Formula & Theory & Work of separation [J/m2] & Shortest interatomic distance across the interface [Å] & Interfacial contact potential [eV] \\
\hline
iron platinum (100) (P4/mmm)/copper(111) (Fm-3m) interface, coincidence cell 4 & r²SCAN+rVV10 & 3.85 & 2.47 & -0.118 \\